Hf(NEt2)4 adsorbed on amorphous HfO2 with 6.7 OH per nm², undissociated, 0.42 molecules/nm² | rev-vdW-DF2//r²SCAN+rVV10 (remark: not checked against measurements; one small patch, and a learned potential made the glass; at best metastable, as a reacted form is lower in r2SCAN+rVV10) | electronic adsorption energy ΔE_ads, exothermic negative -1.13 eV
reaction Ru(Me-amd)2* + O* → Ru(CH3NC(CH3)NCH2)(Me-amd)* + OH* on Ru(0001), Me-amd: N,N'-dimethylacetamidinate | rev-vdW-DF2 | transition-state C–H bond length for the bond being broken 1.45 Å | transition-state H–O distance for the bond being formed 1.24 Å | absolute value of the transition-state imaginary frequency, frozen slab 1396 1/cm | net Bader charge of the adsorbate at the transition state -1.51 e | ZPE correction to Ea,fwd -0.15 eV
non-crystalline SiO2 carrying 4.1 OH per nm² of surface, N atom (in C10H31N5Ta; bonded to H, 2 C and Ta) of reacted Ta(NMe2)5 (turned into C10H31N5Ta (with H from the slab, on O)), 0.69 nm⁻² coverage | r²SCAN+rVV10 (remark: one small patch, and a learned potential made the glass; the surface is metastable, as it has a lower form; other products may be lower) | d_N-H 1.02 Å | minimum bond distance r_min(N–C) 1.47 Å | longest N–C bond length 1.48 Å | d_N-Ta 2.47 Å | Δz above the uppermost heavy atom of the adsorbate-free surface -0.5 Å
SiH2OH adsorbate on W(110) | rev-vdW-DF2 | minimum bond length from adsorbed-species silicon to surface tungsten 2.50 Å | minimum bond length from adsorbed-species hydrogen to surface tungsten 1.82 Å | O-H bond length of the adsorbed species 0.97 Å | O-Si bond length of the adsorbed species 1.65 Å | maximum Si-H bond length within the adsorbate 1.81 Å